{"formula": "non-crystalline Si3N4 functionalized with NH2 at 4.3 groups/nm² and NH at 4.3 groups/nm²", "case": "surface N atom (bonded to 3 Si, and to W of the adsorbate; 1.5 Å below the adsorbate-free surface's top heavy atom) beside intact adsorbed WF6, coverage 0.86 per nm²", "xc": "PBEsol ΔSCF on r2SCAN+rVV10 geometries", "remark": "its lab check passed, but had no case like this; one small patch, and a learned potential made the glass; the surface is metastable, as it has a lower form; partly dissociated, with a bond stretched by over 18%", "binding energy E_b of the nitrogen 1s level with respect to the vacuum level of the surface without adsorbates (calibrated to one measured line) [eV]": 402.32, "N 1s BE shift from the substrate signal [eV]": 1.15}
{"formula": "unsupported 7-cation-layer Hf0.5Zr0.5O2 (101) slab cleaved from the centrosymmetric orthorhombic Pbcn phase", "case": "indexed on a 4.9 × 5.7 × 5.2 Å cell, Hf and Zr in alternate planes, bare", "xc": "r2SCAN+rVV10", "remark": "not checked against measurements", "average metal–oxygen bond distance for surface O bonded to 2 cations [Å]": 2.01, "average Bader charge on surface O atoms bonded to 2 cations [e]": -1.26, "average metal–oxygen bond distance for surface O bonded to 3 cations [Å]": 2.14, "average Bader charge on surface O atoms bonded to 3 cations [e]": -1.32}
{"formula": "ZrO2 + 6.25 at.% Y (cation basis), orthorhombic Pbca, antipolar, with 1.56% of O sites empty to balance the dopant charge", "case": "clamped to the polar phase's (111) plane at 0% biaxial strain, in its own lowest orientation, one quasi-random Zr30Y2O63 cell", "xc": "DFT (PBEsol)", "remark": "not checked against measurements", "relative energy (polar Pca2_1 film = 0) [meV per formula unit]": -6.5}
{"formula": "P-substituted 3C-SiC (F-43m, 0.926% of the C sublattice, dopant concentration 4.5×10²⁰ cm⁻³)", "case": "periodic array of neutral dopants, at the undoped r2SCAN lattice, no spin-orbit coupling", "xc": "TASK on r2SCAN geometries", "remark": "not checked against measurements", "ε_F − ε_c [eV]": 0.312}
{"formula": "RuSi growth by thermal ALD on CsCl-type RuSi(110) with Ru/Si termination (Ru(CO)5 pulsed first, SiH4 second, H2 third)", "case": "doses: 10 Pa for 2 s then 100 Pa for 10 s then 100 Pa for 10 s, with 5 s purges", "xc": "a mean-field microkinetic model on rev-vdW-DF2 (worse than guessing on published processes)", "remark": "this model missed its lab check; growth from the precursor alone may be false; the model has no sink for the precursor's carbon, so any that stays limits growth; unlimited, CVD-like growth from an endless supply of gas, off the film's composition", "net Ru GPC at 300 °C [atoms/nm²]": 22000, "net Si GPC at 300 °C [atoms/nm²]": 33000}
{"formula": "adsorbed TaI5 + adsorbed Si → adsorbed TaI4 + adsorbed SiI on Si-terminated TaSi2(10-12)", "xc": "harmonic transition-state theory on rev-vdW-DF2", "remark": "this method missed its lab check on barriers; a lower path, on which other bonds change too, may exist; the barrier may be far too high, as the path may not begin at the reactant's lowest pose", "log₁₀(k_1/s⁻¹), forward step, per site with θ = 1 for each adsorbed reactant, T = 200 °C": 2.9, "log₁₀(k_1/s⁻¹), forward step, per site with θ = 1 for each adsorbed reactant, T = 300 °C": 4.7, "log₁₀(k_1/s⁻¹), forward step, per site with θ = 1 for each adsorbed reactant, T = 400 °C": 5.9, "log10 of the backward rate constant in site⁻¹ s⁻¹ at 300 °C and unit coverages": -4.7}
{"formula": "reaction Co(CH3N(CH3)CH2CHN(CH3)CH3)Cl* → Co(CH3N(CH3)CH2CHN(CH3)CH3)* + Cl* on Co(0001)", "xc": "harmonic transition-state theory on rev-vdW-DF2", "remark": "this method missed its lab check on barriers", "log10(k_f/s⁻¹) at 200 °C": 11.6, "log10(k_f/s⁻¹) at 300 °C": 11.8, "log10(k_f/s⁻¹) at 400 °C": 11.9, "log10 of the backward rate constant in site⁻¹ s⁻¹ at 300 °C and unit coverages": 9.9}
{"formula": "monoclinic P21/c Hf0.5Zr0.5O2 with 6.25% cation-site Cd doping and 3.12% of O sites vacant for charge compensation", "case": "stress-free, one quasi-random Hf15Zr15Cd2O62 cell", "xc": "r2SCAN+rVV10", "remark": "not checked against measurements", "smallest of the three pseudocubic lattice parameters [Å]": 5.120, "intermediate pseudocubic lattice constant [Å]": 5.213, "max(a_pc, b_pc, c_pc) [Å]": 5.294}
{"formula": "dicobalt hexacarbonyl tert-butylacetylene adsorbed on bare Mo(110)", "case": "coverage 0.65 per nm², intact", "xc": "vdW-DF2", "remark": "partly dissociated, with a bond stretched by over 18%", "shortest interfacial Co-Mo bond, adsorbate Co to substrate Mo [Å]": 2.56}
{"formula": "Mo (bcc)/Rh (fcc) heterojunction with (110)/(111) interface planes", "case": "listed from the bottom up, matched at 9:11 surface cells, strained by up to 2.2%, each crystal's close-packed rows turned from the last one's by 5°", "xc": "DFT (r2SCAN)", "remark": "this method missed its lab check; an idealized interface; it has moments that may be an artifact", "work of adhesion between the lower Mo and the upper Rh [J/m^2]": 5.11}
{"formula": "molybdenum replacing one host atom in the outermost plane of the ruthenium (10-10) surface", "xc": "BEEF-vdW on rescaled rev-vdW-DF2 geometries", "remark": "the same calculation in rev-vdW-DF2 missed its lab check on pure metals", "E_f(Mo_Ru) with respect to solid Mo and Ru [eV]": -0.24, "segregation energy E_seg with respect to the same type of site at a depth of 4.6 Å (negative if this site is favoured) [eV]": 0.02}
{"formula": "near-interface C_O in an a-Al2O3/a-InGaZnO4 stack", "case": "1.2 Å into the amorphous InGaZnO4 from interface 1", "xc": "TASK", "remark": "one site in one model; the glass itself may hold the carrier; includes a wider rearrangement of the stack; the same calculation in HSE06 missed its lab check", "trap energy E_T − E_V for the +4/0 transition, with respect to the a-InGaZnO4 valence band [eV]": 2.23}